DFT results

GGA-PBE run on titanium orthosilicate (F-43m) finished: electron effective mass = 3.70 m0
LDA run on Ca3AsSb (Pmm2) (remark: doubtful) finished: electron effective mass = 0.32 m0
r²SCAN run on Ga2PAs (Pmn21) (remark: doubtful) finished: electron effective mass = 0.09 m0
GGA-PBEsol run on CsRbF2 (P4/mmm) finished: electron effective mass = 0.44 m0
MS2 run on gallium monosulfide, freestanding sheet finished: electron effective mass = 0.56 m0
GGA-PBE run on Hf3ZrO8 (I-42m), +1% biaxial strain in the (001) plane finished: electron effective mass = 0.85 m0
GGA-PBEsol run on Tl4Ga4Se6TeS (Amm2) finished: electron effective mass = 0.35 m0
GGA-PBE run on Ge2HfN4 (Pm) finished: electron effective mass = 0.30 m0
r²SCAN run on LuTaO4 (Immm) finished: electron effective mass = 1.64 m0
GGA-PBE run on Cu2InScO4 (C2/m) finished: electron effective mass = 0.50 m0
GGA-PBEsol run on Ti3GeO8 (P2) finished: electron effective mass = 1.52 m0
GGA-PBE run on ditantalum pentoxide (Pmmn) finished: electron effective mass = 0.47 m0
WC run on CdZn3Te4 (Cm), -2.25% isotropic strain within the (001) plane finished: electron effective mass = 0.08 m0
r²SCAN run on wurtzite magnesium monoxide, (11-20) biaxial strain, ε_∥ = +3%, ε_⊥ = 0 finished: electron effective mass = 0.35 m0
PBEsol+D3 run on MgCdZn2O4 (Amm2), +2.4% biaxial strain in the (001) plane finished: electron effective mass = 0.18 m0
GGA-PBEsol run on Mg4Se3Te (P3m1) finished: electron effective mass = 0.19 m0
GGA-PBE run on LaScF6 (P-3m1) (remark: doubtful) finished: electron effective mass = 6.51 m0
LDA run on SnSi2O6 (C222) finished: electron effective mass = 0.62 m0
r2SCAN+D3(BJ) run on Ga6PAs5 (Cm), -1.5% isotropic strain within the (001) plane finished: electron effective mass = 0.06 m0
GGA-PBE run on CsLaNb2O7 (P4/mmm), under uniaxial strain of -2% in the [100] direction finished: electron effective mass = 0.52 m0
GGA-PBE run on W4SeS7 (Cm), -0.8% isotropic strain within the (100) plane (remark: doubtful) finished: electron effective mass = 0.48 m0
WC run on TaNbN2 (C2), under uniaxial strain of -3.6% in the [100] direction (remark: doubtful: the gap is so narrow that the bands may be inverted) finished: electron effective mass = 0.47 m0
revTPSS run on GeSiO4 (I-4), -1.2% isotropic strain within the (110) plane finished: electron effective mass = 0.54 m0
GGA-PBE run on lanthanum orthotantalate (P2/c), constrained to the YTaO4 lattice finished: electron effective mass = 1.58 m0
GGA-PBE run on aluminium antimonide, (110) biaxial strain, ε_∥ = +3%, ε_⊥ = 0 finished: electron effective mass = 0.05 m0 [experiment: unstrained AlSb (F-43m): electron mass 0.39 m_e (300 K)]
GGA-PBE run on CdSnMgO3 (Pmm2) finished: electron effective mass = 0.40 m0
GGA-PBE run on PbSi2C3 (Imm2), uniaxial ε_[010] = +2.4%, ε_⊥ = 0 finished: electron effective mass = 0.29 m0
LDA run on Zn2GaAl3O8 (Cm), +0.8% isotropic strain within the (100) plane finished: electron effective mass = 0.30 m0
PBEsol+D3(BJ) run on In3BP4 (P-43m) finished: electron effective mass = 0.27 m0
GGA-PBE run on ZrGe2SiO8 (C2) finished: electron effective mass = 0.68 m0
GFN1-xTB (tight binding) run on GeSi3C4 (P3m1), +1.5% uniaxial strain along [0001], other dimensions held finished: electron effective mass = 0.61 m0
mBJ run on InGaScAlO6 (Cm), +1.5% isotropic strain within the (001) plane finished: electron effective mass = 0.44 m0